Computed values

1. quartz-type GeO2, germanium–oxygen divacancy (Vac_Ge–Vac_O), charge -2, atom: Ge with 5 O at 1.81 to 1.93 Å, 2.2 Å from the defect: r2SCAN ΔSCF (remark: such values missed their lab check) core-hole screening component of the germanium 2p XPS chemical shift vs. the defect-free crystal -0.16 eV